According to GGA-PBEsol, AlNbRu2 in P4/mmm has a resistivity at 300 K of 13.3 μΩ cm.

According to r²SCAN, body-centered tetragonal indium metal (at 0.5 GPa) has a resistivity at 300 K of 9.5 μΩ cm. Experiment gives In (tetragonal, In type, I4/mmm) at ambient pressure a resistivity of 8 μΩ cm.

At the GGA-PBEsol level, C54 TiSi2 in Fddd (-1.5% uniaxial strain along [010]) shows a resistivity at 300 K of 10.3 μΩ cm. In the lab, unstrained TiSi2 (C54, Fddd) shows a resistivity of 15 μΩ cm.

According to GGA-PBEsol, Cu2Al3 in No. 164 has a resistivity at 300 K of 7.4 μΩ cm.

According to GGA-PBEsol, AlNbC2 in P-6m2 (remark: doubtful) has a resistivity at 300 K of 50.4 μΩ cm.

According to GGA-PBEsol, AgAl in P3m1 has a resistivity at 300 K of 9.0 μΩ cm.

At the GGA-PBEsol level, Pt2Al3 in No. 164 (+3% biaxial strain in the (0001) plane) shows a resistivity at 300 K of 7.5 μΩ cm.

According to GGA-PBEsol, D022 TaGa3 has a resistivity at 300 K of 27.6 μΩ cm.